At the DFT-PBEsol level, VInSbF6 in P3, trigonal (remark: doubtful: two programs disagree under PBEsol) shows a volume of 17.5 Å³/atom. According to r²SCAN+rVV10, PdSnSeS2 in C2/m, monoclinic has a volume of 24.4 Å³/atom. At the hybrid DFT (HSE06) level, Rb2CsIrCl6 in I4/m, tetragonal shows a minimum optical phonon frequency ω_min at the Γ point (imaginary modes negative) of -25.05 cm-1. At the DFT-PBEsol level, Ru2Rh4In5Ga in I4mm, tetragonal (ε_[110] = +3%, uniaxial) shows a density of states N(E) averaged over approximately EF ± 0.4 eV of 0.449 states/eV per atom, an E(ε) − E(0) of 5.860 meV atom⁻¹ and a longitudinal stress in uniaxial tension (+) or compression (−) of 3.756 GPa. At the DFT (LDA) level, NiSiO3 in R3c shows a net magnetization of 0.40 μB/atom. At the PET-MAD-S 1.6 (machine-learned potential) level, Ga5N4P in Imm2 shows a minimum optical phonon frequency ω_min at the Γ point (imaginary modes negative) of 112.1 cm-1. In experiments on CdS0.8Te0.2 (alloy, wurtzite, P63mc), the optical gap is 2.0 eV (film, direct allowed transition, optical transmission). At the hybrid DFT (HSE06) level, Cd5S4Te in I-4m2, tetragonal shows a calculated bandgap energy of 1.32 eV. According to DFT-PBEsol, IrPt in I4_1/amd, tetragonal has a calculated bandgap energy of 0.00 eV. At the DFT-PBEsol level, Ag2SiSe3 in P2_1/c, monoclinic (remark: without LO-TO splitting) shows a top zone-centre optical mode of 446 cm-1. At the hybrid DFT (HSE06) level, Li2CdSiS3Te in Cm shows a calculated bandgap energy of 2.62 eV. At the r²SCAN+rVV10 level, Re2S2SeTe in P3m1, trigonal shows a volume of 19.5 Å³/atom. According to PET-OMat-S (machine-learned potential), LiScAlBiO6 in R3, rhombohedral has a volume of 11.4 Å³/atom. At the AM05 level, NiAs-type NbS shows a density of states N(E) averaged over approximately EF ± 0.2 eV of 0.641 states/eV per atom and an average electron speed at the Fermi level of 5.260 10⁵ m/s. At the hybrid DFT (HSE06) level, LaYO3 in P-3m1, trigonal shows a calculated smallest direct gap of 5.479 eV. At the DFT-PBEsol level, LiCaP in P6_3/mmc, hexagonal shows a mh* (harmonic average over directions) of 0.252 mₑ, a G_VRH of 44.44 GPa, a Hill-averaged Young's modulus of 104.3 GPa, a C11 of 126.7 GPa and a C12 of 27.80 GPa. Experimentally, unstrained CdIn2O4 (spinel, Fd-3m) has a density of 6.92 g/cm³ (powder). According to DFT (r2SCAN), spinel CdIn2O4 in Fd-3m, cubic (+2% (110) biaxial strain) has a mass density of 6.784 g/cm^3, a mean nearest-neighbour (NN) spacing of 2.198 Å, a min. O–1NN distance of 2.189 Å, a longest center-to-vertex distance in the O coordination polyhedron of 2.231 Å and an out-of-plane strain ε⊥ for the (110) orientation of -1.883 %. At the DFT (LDA) level, full-Heusler NbFe2Al in Fm-3m, cubic (+1% (110) biaxial strain) shows an E(ε) − E(0) of 3.291 meV atom⁻¹ and a mean biaxial stress (tension positive) of 4.520 GPa. At the PET-OMAD-S (machine-learned potential) level, MgY3GaSi in I4/mmm shows an E_f of -0.46 eV/atom. According to DFT (r2SCAN), Mg2CdZnSe3S in Cm, monoclinic has a static dielectric constant ε0 of 8.0. At the DFT (r2SCAN) level, PbGeO4 in I-4m2, tetragonal shows a calculated bandgap energy of 0.30 eV. According to DFT-PBEsol, TiIrAg2 in P4/mmm, tetragonal has a volume of 15.5 Å³/atom. At the HSE03 level, LaLiAuAg in R3m (on the lattice of LaPdAuAg) shows a calculated bandgap energy of 0.00 eV. At the DFT (LDA) level, BaTa2O6 in P-31m, trigonal shows a mean high-frequency relative permittivity of 4.022, an orientationally averaged refractive index in the long-wavelength limit of 2.006 and a signed birefringence (nε − nω) of -0.273. According to PET-MAD-S 1.6 (machine-learned potential), SnGeSi3 in R3m, rhombohedral has an E_f of 0.11 eV/atom.